DFT results

According to GGA-PBEsol, monoclinic Ti4C2O in C2/m has an electronic density of states near the Fermi level (within about 0.2 eV) of 0.384 states/eV per atom. At the r2SCAN+SOC level, orthorhombic TiMo3 (010) in Cmmm (9.0 Å thick film) (remark: doubtful) shows an electronic density of states near the Fermi level (within about 0.2 eV) of 1.077 states/eV per atom. According to r2SCAN+SOC, tetragonal Zr2NbPd in P4/mmm has an electronic density of states near the Fermi level (within about 0.2 eV) of 0.775 states/eV per atom and a mean Fermi velocity ⟨vF⟩ of 3.882 10⁵ m/s. According to r²SCAN, tetragonal BaAu2AgGa (100) in I-4m2 (4.4 Å thick film) has an electronic density of states near the Fermi level (within about 0.2 eV) of 0.397 states/eV per atom. At the SG4 level, tetragonal Ba5Mg4Ga in P4/mmm (remark: doubtful) shows an electronic density of states near the Fermi level (within about 0.2 eV) of 0.810 states/eV per atom. According to HSE, trigonal Ir2RhCo3 (11-20) in P3m1 (3.9 Å thick film) has an electronic density of states near the Fermi level (within about 0.2 eV) of 0.352 states/eV per atom, a spin polarization near EF of 12.57 % and a largest local magnetic moment (spin contribution) of 2.284 μ_B. According to optB86b-vdW, the (110) surface of MoMn2Ga in Fm-3m (8.2 Å film) (remark: doubtful) has an electronic density of states near the Fermi level (within about 0.2 eV) of 1.215 states/eV per atom, a spin polarization near EF of -10.55 % and a largest local magnetic moment (spin contribution) of 3.169 μ_B. At the HSE level, rhombohedral BaPtAl2 in R3m shows an electronic density of states near the Fermi level (within about 0.2 eV) of 0.635 states/eV per atom and a mean Fermi velocity ⟨vF⟩ of 3.892 10⁵ m/s. At the r2SCAN+D3(BJ) level, trigonal MgCuAs in P3m1 shows an electronic density of states near the Fermi level (within about 0.2 eV) of 0.092 states/eV per atom. According to r²SCAN, hexagonal BaPd2Ga in P63/mmc has an electronic density of states near the Fermi level (within about 0.2 eV) of 0.453 states/eV per atom. According to HSE, monoclinic Au3Cu7 in C2/m has an electronic density of states near the Fermi level (within about 0.2 eV) of 0.221 states/eV per atom. At the r²SCAN level, a slab cut parallel to the (001) plane of HfVO4 (thickness ≈ 10 Å, indexed as {110} in the underlying tetragonal cell) shows an electronic density of states near the Fermi level (within about 0.2 eV) of 0.218 states/eV per atom, a spin polarization near EF of 100 % and a largest local magnetic moment (spin contribution) of 1.203 μ_B. According to r²SCAN, orthorhombic MgNi5P2 (010) in Immm (15.9 Å thick film) has an electronic density of states near the Fermi level (within about 0.2 eV) of 0.563 states/eV per atom. At the GGA-PBEsol level, Y2PtAs2 in P63mc shows an electronic density of states near the Fermi level (within about 0.2 eV) of 0.120 states/eV per atom. According to HSE, tetragonal Sc4ZrN4 in I4/m has an electronic density of states near the Fermi level (within about 0.2 eV) of 0.249 states/eV per atom. According to GGA-PBEsol, tetragonal Ti4FeNi in P4/mmm has an electronic density of states near the Fermi level (within about 0.2 eV) of 0.885 states/eV per atom, a polycrystalline shear modulus in the Voigt-Reuss-Hill approximation of 71.25 GPa, a polycrystalline Young's modulus (Hill) of 186.1 GPa, an elastic tensor component C11 of 282.7 GPa, an elastic tensor component C12 of 94.89 GPa and an elastic tensor component C13 of 117.6 GPa. At the HSE level, a slab cut parallel to the (11-20) plane of Ti2InN (about 9 Å thick, orientation given in the ordered crystal's axes, with thallium in place of the outermost indium) shows an electronic density of states near the Fermi level (within about 0.2 eV) of 0.360 states/eV per atom. According to DFT-LDA, tetragonal CaRhSi (100) in P4/nmm (14.3 Å thick film) has an electronic density of states near the Fermi level (within about 0.2 eV) of 0.578 states/eV per atom. At the r²SCAN level, hexagonal Mg3Y3PtSi2 (10-10) in P-62m (18.6 Å thick film) shows an electronic density of states near the Fermi level (within about 0.2 eV) of 0.374 states/eV per atom. According to DFT-LDA, rhombohedral TaIr3 (0001) in R-3m (17.8 Å thick film) has an electronic density of states near the Fermi level (within about 0.2 eV) of 0.579 states/eV per atom. According to r2SCAN+D3(BJ)-ATM+SOC, tetragonal Hf2NbCN2 (110) in I4mm (11.2 Å thick film) has an electronic density of states near the Fermi level (within about 0.2 eV) of 0.293 states/eV per atom. At the GGA-PBEsol level, tetragonal Hf2CN (110) in P4/nmm (11.4 Å thick film) shows an electronic density of states near the Fermi level (within about 0.2 eV) of 0.190 states/eV per atom. According to GGA-PBEsol, the (001) surface of BaIrO5 in P-1 (13.2 Å film) has an electronic density of states near the Fermi level (within about 0.2 eV) of 0.733 states/eV per atom. According to DFT-LDA, a slab cut parallel to the (111) plane of Y2FeGa6 (about 15 Å thick, orientation given in the ordered crystal's axes, with indium in place of the outermost gallium) has an electronic density of states near the Fermi level (within about 0.2 eV) of 0.516 states/eV per atom, a spin polarization near EF of -39.74 % and a largest local magnetic moment (spin contribution) of 2.008 μ_B. At the SCAN+rVV10 level, trigonal ZrNbCGe in P-3m1 shows an electronic density of states near the Fermi level (within about 0.2 eV) of 0.370 states/eV per atom. According to HSE, SrRuSn3 in I4mm has an electronic density of states near the Fermi level (within about 0.2 eV) of 0.608 states/eV per atom. At the r²SCAN level, hexagonal Mg3ZnAl3 (10-10) in P63/m (13.7 Å thick film) shows an electronic density of states near the Fermi level (within about 0.2 eV) of 0.353 states/eV per atom. At the r²SCAN level, rhombohedral Mg4RhPd2Au (11-20) in R-3m (8.9 Å thick film) shows an electronic density of states near the Fermi level (within about 0.2 eV) of 0.402 states/eV per atom. According to v2-sregTM, tetragonal CaNiPN (100) in P4/nmm (10.9 Å thick film) has an electronic density of states near the Fermi level (within about 0.2 eV) of 0.376 states/eV per atom. At the BEEF-vdW level, orthorhombic KScRu2O6 (100) in Imm2 (5.6 Å thick film) shows an electronic density of states near the Fermi level (within about 0.2 eV) of 0.567 states/eV per atom, a spin polarization near EF of -23.16 % and a largest local magnetic moment (spin contribution) of 1.318 μ_B. According to r²SCAN, the (110) surface of Ba2SrMg in P4mm (9.0 Å film) has an electronic density of states near the Fermi level (within about 0.2 eV) of 1.351 states/eV per atom. According to r2SCAN+rVV10, Sc2Ge in P4/nmm has an electronic density of states near the Fermi level (within about 0.2 eV) of 0.608 states/eV per atom.